Calculations on the band of the antisymmetric Hf-Cl stretch of Cl bonded to Hf (2 modes per cell) at the reacting site after the step Si-H* + HfCl4 → Si-HfCl3* + HCl on Si(111), with one H on each top Si atom (1.2 nm² cell) with DFT-PBEsol (remark: the product may have lower forms) yield a ⟨d⟩ of the stretching bonds of 2.292 Å.